Calculated properties

Si–Br bond cleavage by F⁻ in Si(SiH3)3–Br (a cluster model of halogen-etched silicon) in aqueous solution, 4 further explicit waters, etchant at 1 mol/L, associative path by ωB97M-V/SMD//B3LYP-D4 (remark: this method missed its lab check; no saddle was found, so a constrained structure stands in for it) => electronic energy of the first transition state relative to the separated reactants (Si-F forms) -32.5 kJ/mol, electronic energy of the second transition state relative to the separated reactants (Si-Br breaks) -108.0 kJ/mol
Ru at the coincidence interface of Mo(110) with Ru(0001), one solute atom per 1.05 nm², matched at 15:16 surface cells, rotated by 24.7°, Ru strained by 3% and 0.9% by RPBE (remark: the same calculation in r2SCAN missed its lab check; an idealized interface, with no sites tried inside the Ru) => Rice-Wang change in the work of separation per solute atom (negative if embrittling) (solute on the Ru fracture surface) 0.99 eV
tetragonal rutile stannic oxide, In at the Sn position next to Nb at the Sn position, charge +1, spin 1/2, about Cs symmetry, nucleus: Sn with 6 O at 2.05 to 2.08 Å, 4.77 Å from the atom with the most spin, mean of 2 alike by DD-PBE0 on HSE06 geometries (remark: the isotropic part lacks core polarization) => isotropic ¹¹⁹Sn hyperfine coupling a 16.8 MHz, axial ¹¹⁹Sn hyperfine coupling b (A∥ = a + 2b) -0.89 MHz
gaseous Sn(Me-amd)2, name: bis(N,N'-dimethylacetamidinato)tin by binary-encounter-Bethe (BEB) theory on Hartree-Fock orbitals with an ωB97M-V threshold (remark: this method missed its lab check) => peak total electron-impact ionization cross section 32.8 Å²
melt-quenched amorphous InGaZnO4 (quench rate 3 K/ps), O atom (bonded to 1 In, 1 Ga and 2 Zn; 2.91 Å from the defect) at an O vacancy (charge +2; the missing O was bonded to 2 In, 1 Ga and 1 Zn; nearest metals Zn at 2.3 Å, Ga at 2.3 Å, In at 2.4 Å, In at 2.4 Å and Zn at 3.7 Å) by r2SCAN (remark: not checked against measurements; a learned potential made the glass; without the cell's charged background, about 0.2 eV higher per unit of positive charge; with the core hole its sign may differ) => initial-state O 1s binding-energy shift (relative to its element's mean in the defect-free film) 0.12 eV, initial-state O 1s binding-energy shift (relative to the same atom without the defect) 0.21 eV
OH-terminated α-cristobalite SiO2(101) with 4.9 single Si-OH groups per nm², band of the torsion of OH bonded to B (mixed with the skeletal bend at B bonded to three O; the lower in wavenumber of 2 such; 2 modes per cell) at the reacting site before the step B-O-H* + Hf(NMe2)4 → B-O-Hf(NMe2)3* + HNMe2 (earlier: BCl3 binds at O-H and loses Cl as HCl, then H2O replaces the grafted group's Cl with OH, releasing HCl (twice)), 1.6 nm² cell by r²SCAN+rVV10 (remark: less sure, as it couples to atoms that were held) => share of the named motion in the band 52 %
C2H5 adsorbed on Ir(111) precovered with 1.9 hfac per nm², 1.61 nm² cell, hfac: hexafluoroacetylacetonate by optB88-vdW//rev-vdW-DF2 (remark: the same calculation in rev-vdW-DF2 missed its lab check on clean surfaces; the clean surface's cell may differ in width) => change in adsorption energy from the clean surface (positive if weaker) -0.04 eV
tetragonal germanium oxide, Mo at the Ge position, charge +1, spin 1/2, about D2h symmetry, nucleus: O with 3 Ge at 1.88 to 1.92 Å, 3.45 Å from the atom with the most spin, mean of 4 alike by PBEsol on HSE06 geometries => isotropic ¹⁷O hyperfine coupling a -5.95 MHz, axial ¹⁷O hyperfine coupling b (A∥ = a + 2b) -1.23 MHz, quadrupole coupling eQVzz/h of ¹⁷O 7.90 MHz, net spin on the atom (in its Voronoi cell) 0.007 electrons
interstitial H near the interface of SiO2 on relaxed Si0.25Ge0.75(001), 1.8 Å into the Si0.25Ge0.75 from interface 2, bonded to 1 Ge + 1 Si at charge +1, bonded to 1 Si at charge -1 by HSE06 (remark: one site in one model; a metastable level; this method missed its lab check; includes rebonding) => vertical level above valence band of Si0.25Ge0.75 (charge +1 to 0) 0.77 eV, relaxation energy after the vertical transition (charge +1 to 0) 0.54 eV, vertical level above valence band of Si0.25Ge0.75 (charge 0 to +1) -0.36 eV, relaxation energy after the vertical transition (charge 0 to +1) 0.59 eV, mass-weighted displacement ΔQ between the charge states (+1/0) 4.6 amu^½ Å
a-In2O3, In atom (with a share of the trapped electrons; neighbours O at 2.10, 2.16, 2.16 and 2.58 Å; nearest metal In at 2.75 Å; 3.05 Å from the defect) at interstitial H (charge -1; as a hydroxyl; nearest metals In at 2.6 Å, In at 2.7 Å, In at 2.7 Å, In at 2.9 Å and In at 2.9 Å) by HSE06 on r²SCAN geometries (remark: such values missed their lab check, which had only other elements; a learned potential made the glass; metals trap two of the electrons, and in HSE06 such forms are almost never as stable as charge +1; includes a lasting rearrangement of the glass) => quadrupole coupling C_Q of ¹¹⁵In -286 MHz, field-gradient asymmetry η 0.43
decomposition of Si2H6* to SiH3SiH2* + H* over Ni/Si-terminated NiSi(111) in the presence of coadsorbed PF3 (2.6 nm⁻²), 1.16 nm² cell by r²SCAN+rVV10//rev-vdW-DF2 (remark: not checked against measurements) => reaction energy (each species adsorbed separately) -1.53 eV
monoclinic zirconium oxide, Mg at the Zr position next to Ta at the Zr position, charge 0, spin 1/2, about C1 symmetry, nucleus: Mg with 6 O at 2.08 to 2.24 Å, part of the defect, 2.18 Å from the atom with the most spin by PBEsol on HSE06 geometries (remark: this charge is never the stable one) => net spin on the atom (in its Voronoi cell) -0.003 electrons
the gas-phase protolysis Ru(NH2)F4 + NH3 → Ru(NH2)2F3 + HF by transition-state theory with Eckart tunneling on PW6B95-D3(BJ)//ωB97X-D3(BJ) (remark: the same calculation in ωB97M-V missed its lab check on rates; overstated, as the saddle lies below the reactants) => log10 of the rate constant in cm³ molecule⁻¹ s⁻¹ (100 °C, high-pressure limit) -10.0, log10 of the rate constant in cm³ molecule⁻¹ s⁻¹ (200 °C, high-pressure limit) -10.7, log10 of the rate constant in cm³ molecule⁻¹ s⁻¹ (300 °C, high-pressure limit) -11.2, log10 of the rate constant in cm³ molecule⁻¹ s⁻¹ (400 °C, high-pressure limit) -11.6
As_Ga in free-standing monolayer GaS by rev-vdW-DF2 (remark: such values missed their lab check) => transition level above valence band (0/-1) 2.13 eV, transition level below conduction band (0/-1) 0.30 eV, transition level relative to the vacuum level (0/-1) -4.32 eV, transition level above valence band (-1/-2) 2.70 eV, transition level below conduction band (-1/-2) -0.27 eV, transition level relative to the vacuum level (-1/-2) -3.74 eV
pristine bixbyite Y2O3(111) surface, reaction Y* + 3 HCl(g) + 2 NH3(g) → Y vacancy holding 3 H + YCl3(NH3)2(g) at a top Y atom (originally bonded to 5 O), 1.94 nm² cell by RPBE//r²SCAN+rVV10 (remark: not checked against measurements) => overall reaction energy per atom removed -2.82 eV
rearranged form of fluorinated monoclinic HfO2(-111), with F, then modified (O replaced by 2 F: 1.5 per nm²), recoil ejection of HfF5 from the surface, kick along the outward normal to the group HfF5 as a whole with ligands that it shared with its neighbours, which has 2 Hf-O, 1 Hf-F and 5 F-Hf bonds to the surface and whose Hf lies 3.77 Å below the highest atom, 1.31 nm² cell at 0 K, one trajectory after a recoil of 13.84 eV, the departing fragment being the kicked atoms with any ligands that hung on them, less any that have broken away by r²SCAN molecular dynamics (remark: may be off, as the trajectory didn't conserve energy well) => greatest force pulling the departing fragment back 6.37 eV/Å, rise of the departing fragment at the greatest force 0.90 Å